crystal	case	method	remark	energy relative to the wurtzite phase [meV per formula unit]
vacancy-compensated Ge-doped GaN in the layered hexagonal phase, kept flat, with 18.8% Ge and 6.25% vacancies per cation site	unstressed, disorder represented by a single Ga$_{36}$Ge$_9$N$_{48}$ quasirandom cell	r²SCAN+rVV10	not checked against measurements	397.1
Ca+Zr co-substituted Al$_{0.75}$Sc$_{0.25}$N in the zinc blende structure (cation site fractions: Ca 2.08%, Zr 2.08%)	unstressed, disorder represented by a single Al$_{34}$Sc$_{12}$ZrCaN$_{48}$ quasirandom cell	DFT-LDA	not checked against measurements	112.4
In-doped layered hexagonal GaN (16.7% of cation sites, layers held flat)	unstressed, disorder represented by a single Ga$_{40}$In$_8$N$_{48}$ quasirandom cell	DFT-LDA	not checked against measurements	457.4
zinc blende AlN with Zn on 6.25% of the cation sites and compensating vacancies on 2.08% of the N sites	stress-free, one quasi-random Al45Zn3N47 cell	HSE06 on r²SCAN+rVV10 geometries	not checked against measurements	33.4